First-principles data

r2SCAN with HSE06's shift run on amorphous Si0.92Al0.08O1.96 (remark: a learned potential made the glass) finished: calculated optical band gap (Tauc) = 7.59 eV, RI at 633 nm = 1.466